Simulation summary

* Hg2TeI2 in Cc: r²SCAN with spin-orbit coupling share of the conduction edge's spins on one axis in r2SCAN 82 %, valley splitting of the valence edge in r2SCAN 0.000 meV
* HgZnGeSe4 in I-4: r²SCAN with spin-orbit coupling share of the conduction edge's spins on one axis in r2SCAN 50 %, overall share of the conduction edge's spins on one axis in r2SCAN 50 %, valley splitting of the valence edge in r2SCAN 0.000 meV